Calculated properties

formula & symmetry & method & bulk modulus B [GPa] \\
\hline
Fe₂Co₅Ge & Pbam & PBEsol & 218 \\